Crystal & Symmetry & Case & Functional & Mean ratio of phonon line width to phonon frequency at 300 K (DFT-BTE, r2SCAN) [%] \\
\hline
Sc3MoN4 & I-43m & temperature: 300 & Boltzmann equation in r2SCAN & 0.70 \\
TlBrF & P4/mbm & temperature: 300 & Boltzmann equation in r2SCAN & 21.33 \\
SrCuSeF & P4/nmm & - & Boltzmann equation in r2SCAN & 21.86 \\
InSb3Se6 & R3m & - & Boltzmann equation in r2SCAN+rVV10 & 9.55 \\
La2Zn2O5 & Pnma & - & Boltzmann equation in r2SCAN & 9.93 \\
Bi3AsTe6 & R3m & - & Boltzmann equation in r2SCAN+rVV10 & 22.61 \\
La5AgSe8 & I-4 & - & Boltzmann equation in r2SCAN+rVV10 & 18.40 \\
SrAg2SiTe4 & I222 & - & Boltzmann equation in r2SCAN & 36.98 \\